gas-phase dissociative ionization e⁻ + BMe(PH3) → BMe⁺ + PH3 + 2 e⁻ | CCSD(T)//ωB97X-D3(BJ) (remark: not checked against measurements; a ground state's spin is unsure) | minimum energy thermochemically required for the reaction at 0 K: 8.88 eV
gas-phase DEA pathway of WCl3(NH2) with WCl3⁻ as the ionic fragment and NH2 as the neutral fragment | PBE0-D3(BJ)//ωB97X-D3(BJ) (remark: not checked against measurements) | minimum energy thermochemically required for the reaction at 0 K: 1.76 eV
the gas-phase dissociative ionization e⁻ + C2F5Cl → C2F5⁺ + Cl + 2 e⁻, parent molecule: chloropentafluoroethane | ωB97M-V//ωB97X-D3(BJ) | minimum energy thermochemically required for the reaction at 0 K: 12.80 eV
gas-phase DEA pathway of GeF2(OH)2 with GeF2(OH)⁻ as the ionic fragment and OH as the neutral fragment | PBE0-D3(BJ)//ωB97X-D3(BJ) (remark: not checked against measurements) | minimum energy thermochemically required for the reaction at 0 K: 1.05 eV
dissociative attachment of a free electron to an isolated IO molecule to form O⁻ and I | r²SCAN-D4//ωB97X-D3(BJ) (remark: not checked against measurements) | minimum energy thermochemically required for the reaction at 0 K: 1.00 eV
the gas-phase dissociative electron attachment e⁻ + Al(iPr) → Al⁻ + iPr | ωB97M-V//ωB97X-D3(BJ) (remark: not checked against measurements) | minimum energy thermochemically required for the reaction at 0 K: 2.29 eV
the gas-phase dissociative electron attachment e⁻ + InH3(C2H4) → InH2(C2H4)⁻ + H | ωB97M-V//ωB97X-D3(BJ) (remark: not checked against measurements) | minimum energy thermochemically required for the reaction at 0 K: 1.96 eV
Br atom elimination from PtBr2(CO) upon gas-phase electron capture to leave the PtBr(CO)⁻ anion | PBE0-D3(BJ)//ωB97X-D3(BJ) (remark: not checked against measurements) | minimum energy thermochemically required for the reaction at 0 K: -1.29 eV
gas-phase dissociative ionization e⁻ + Ru(chd)(CO) → Ru(CO)⁺ + chd + 2 e⁻, chd: 1,3-cyclohexadiene | PBE0-D3(BJ)//ωB97X-D3(BJ) (remark: not checked against measurements) | minimum energy thermochemically required for the reaction at 0 K: 10.18 eV
the gas-phase ion-pair formation e⁻ + GeHEt → GeEt⁺ + H⁻ + e⁻ | r²SCAN-D4//ωB97X-D3(BJ) (remark: not checked against measurements) | minimum energy thermochemically required for the reaction at 0 K: 9.05 eV
GaF2(C2H4)⁺ + F + 2e⁻ channel in electron ionization of gaseous GaF3(C2H4) | CCSD(T)//ωB97X-D3(BJ) (remark: not checked against measurements) | minimum energy thermochemically required for the reaction at 0 K: 13.02 eV
polar dissociation of an isolated SbCl3(PH3) molecule to SbCl2(PH3)⁺ and Cl⁻ by electron impact | r²SCAN-D4//ωB97X-D3(BJ) (remark: not checked against measurements) | minimum energy thermochemically required for the reaction at 0 K: 6.61 eV
Pt–Br bond cleavage on electron attachment to gas-phase PtBr giving Br⁻ and neutral Pt | PBE0-D3(BJ)//ωB97X-D3(BJ) (remark: not checked against measurements; a ground state's spin is unsure) | minimum energy thermochemically required for the reaction at 0 K: -0.33 eV
gas-phase DEA pathway of CF3CH2 with CF3⁻ as the ionic fragment and CH2 as the neutral fragment, parent molecule: 2,2,2-trifluoroethyl radical | B2GP-PLYP-D3(BJ)//ωB97X-D3(BJ) (remark: not checked against measurements) | minimum energy thermochemically required for the reaction at 0 K: 2.86 eV
gas-phase ion-pair formation e⁻ + Rh(Me-amd)(CO) → Rh(Me-amd)⁻ + CO⁺ + e⁻, Me-amd: N,N'-dimethylacetamidinato | r²SCAN-D4//ωB97X-D3(BJ) (remark: not checked against measurements; a ground state's spin is unsure) | minimum energy thermochemically required for the reaction at 0 K: 16.18 eV
gas-phase dissociative ionization e⁻ + Mo(PhEt)(CO)3 → Mo(CO)3 + PhEt⁺ + 2 e⁻, PhEt: ethylbenzene | ωB97M-V//ωB97X-D3(BJ) (remark: not checked against measurements) | minimum energy thermochemically required for the reaction at 0 K: 11.36 eV
polar dissociation of an isolated CFClBr2 molecule to CFClBr⁺ and Br⁻ by electron impact | B2GP-PLYP-D3(BJ)//ωB97X-D3(BJ) (remark: not checked against measurements) | minimum energy thermochemically required for the reaction at 0 K: 7.28 eV
gas-phase dissociative electron attachment e⁻ + InMe(NH3) → InMe⁻ + NH3 | ωB97M-V//ωB97X-D3(BJ) (remark: not checked against measurements) | minimum energy thermochemically required for the reaction at 0 K: 0.22 eV
gas-phase dissociative electron attachment e⁻ + TiCp2Me → TiCp2 + CH3⁻ | ωB97M-V//ωB97X-D3(BJ) (remark: not checked against measurements) | minimum energy thermochemically required for the reaction at 0 K: 2.03 eV
the gas-phase ion-pair formation e⁻ + TiCl4(CO) → TiCl3(CO)⁺ + Cl⁻ + e⁻ | r²SCAN-D4//ωB97X-D3(BJ) (remark: not checked against measurements) | minimum energy thermochemically required for the reaction at 0 K: 7.88 eV
gas-phase ion-pair formation e⁻ + Sn(OtBu)4 → Sn(OtBu)3⁻ + OtBu⁺ (rearranged) + e⁻ | ωB97M-V//ωB97X-D3(BJ) (remark: not checked against measurements) | minimum energy thermochemically required for the reaction at 0 K: 6.22 eV
gas-phase dissociative electron attachment e⁻ + NMe3 → CH2NMe2 + H⁻, parent molecule: trimethylamine | r²SCAN-D4//ωB97X-D3(BJ) (remark: not checked against measurements) | minimum energy thermochemically required for the reaction at 0 K: 3.02 eV
gas-phase ion-pair formation e⁻ + AlCl2(NMe2) → AlCl2⁻ + NMe2⁺ + e⁻ | CCSD(T)//ωB97X-D3(BJ) (remark: not checked against measurements; a ground state's spin is unsure; the ion is taken intact, though it has a lower isomer) | minimum energy thermochemically required for the reaction at 0 K: 10.67 eV
process MgI(g) + e⁻ → Mg(g) + I⁺(g) + 2e⁻ | CCSD(T)//ωB97X-D3(BJ) (remark: not checked against measurements) | minimum energy thermochemically required for the reaction at 0 K: 12.10 eV
ion-pair production in the gas phase (e + InBr3(CO) → CO⁺ + InBr3⁻ + e) | PBE0-D3(BJ)//ωB97X-D3(BJ) (remark: not checked against measurements) | minimum energy thermochemically required for the reaction at 0 K: 11.84 eV
electron-induced dipolar dissociation of gaseous Si(NCO)3 into Si(NCO)2⁺ and NCO⁻ | PBE0-D3(BJ)//ωB97X-D3(BJ) (remark: not checked against measurements) | minimum energy thermochemically required for the reaction at 0 K: 8.97 eV
gas-phase dissociative ionization e⁻ + AlCl2(NHtBu) → AlCl2 + NHtBu⁺ (rearranged) + 2 e⁻ | ωB97M-V//ωB97X-D3(BJ) (remark: not checked against measurements) | minimum energy thermochemically required for the reaction at 0 K: 9.27 eV
gas-phase ion-pair formation e⁻ + TiCp(NMe2) → TiCp⁺ + NMe2⁻ + e⁻ | PBE0-D3(BJ)//ωB97X-D3(BJ) (remark: not checked against measurements) | minimum energy thermochemically required for the reaction at 0 K: 8.67 eV
the gas-phase dissociative electron attachment e⁻ + HfCp(OH)2 → Hf(OH)2 + Cp⁻ | r²SCAN-D4//ωB97X-D3(BJ) (remark: not checked against measurements) | minimum energy thermochemically required for the reaction at 0 K: 2.89 eV
H atom elimination from GeHCl upon gas-phase electron capture to leave the GeCl⁻ anion | B2GP-PLYP-D3(BJ)//ωB97X-D3(BJ) (remark: not checked against measurements) | minimum energy thermochemically required for the reaction at 0 K: 1.46 eV
dissociative ionization of gaseous H3PO4 into HOPO2OH + H⁺ + 2 e⁻ by electron impact, parent molecule: phosphoric acid | r²SCAN-D4//ωB97X-D3(BJ) (remark: not checked against measurements) | minimum energy thermochemically required for the reaction at 0 K: 18.00 eV
the gas-phase ion-pair formation e⁻ + NiCl2(NHMe2) → NiCl2⁻ + HNMe2⁺ + e⁻ | ωB97M-V//ωB97X-D3(BJ) (remark: not checked against measurements) | minimum energy thermochemically required for the reaction at 0 K: 6.65 eV